Calculations on the W(Hf)-Mg(Hf) complex in m-HfO2 (charge -1, spin 1/2, about C1 symmetry, nucleus: O with 1 W at 1.86 Å, 1 Hf at 2.09 Å and 1 Mg at 2.30 Å, 1.86 Å from the atom with the most spin) with PBEsol on HSE06 geometries yield a ¹⁷O isotropic hyperfine coupling constant of 2.10 MHz, an anisotropic part b of the ¹⁷O hyperfine interaction (A∥ = a_iso + 2b) of -5.75 MHz, a ¹⁷O quadrupolar coupling constant CQ of -2.24 MHz and an atomic spin population (Voronoi partitioning) of 0.036 electrons.
With PBEsol on HSE06 geometries, we obtain for Mg on Al's site in θ-Al2O3 in C2/m (charge +1, spin 1, on the Al site with 6 O at a mean 1.93 Å, about Cs symmetry, nucleus: O with 2 Al at 1.83 to 1.97 Å and 1 Mg at 2.11 Å, with the most spin, mean of 2 alike) a ¹⁷O isotropic hyperfine coupling constant of -9.54 MHz, an anisotropic part b of the ¹⁷O hyperfine interaction (A∥ = a_iso + 2b) of -34.8 MHz, a ¹⁷O quadrupolar coupling constant CQ of -6.65 MHz and an atomic spin population (Voronoi partitioning) of 0.472 electrons.
Calculations on the Ti(Zr)-Hf(Zr) complex in monoclinic ZrO2 in P21/c (charge -2, spin 1, about C1 symmetry, nucleus: O with 2 Zr at 1.98 to 2.08 Å and 1 Ti at 2.15 Å, 2.15 Å from the atom with the most spin) with PBEsol on HSE06 geometries yield a ¹⁷O isotropic hyperfine coupling constant of 2.18 MHz, an anisotropic part b of the ¹⁷O hyperfine interaction (A∥ = a_iso + 2b) of 0.38 MHz, a ¹⁷O quadrupolar coupling constant CQ of 0.33 MHz and an atomic spin population (Voronoi partitioning) of 0.016 electrons.